Simulation summary

Within DFT-r2SCAN, the (01-18) Bi₂NiMgY surface in R3m (remark: on the first side of (01−18), next to Ni) is found to have a r2SCAN activation energy for dissociation of adsorbed H₂ of 0.20 eV, a r2SCAN TS energy for H₂ dissociation relative to the gas-phase molecule and clean surface of -0.32 eV and a dissociative chemisorption energy of H₂ with fragments on neighbouring sites at the r²SCAN level of -0.38 eV.